First-principles data

At the DFT-r2SCAN level, Nb11W (space group Immm, orthorhombic) shows a D(E_F) of 1.23 per eV per atom. According to DFT-r2SCAN, Ca8Zn2Ga (space group C2/m, monoclinic) has a D(E_F) of 0.59 per eV per atom. According to DFT-r2SCAN, Zr8Ge2C3N3 (space group P-3m1) has a D(E_F) of 0.31 per eV per atom. According to r2SCAN+rVV10, Ba2Ag3ZnSb4 (space group P-4m2, tetragonal) has a D(E_F) of 0.16 per eV per atom.